Calculated properties

Sr3CaMnO6 (space group No. 167); r²SCAN+U; distance to the convex hull 0.0 meV per atom; theoretical density 4.95 g/cm^3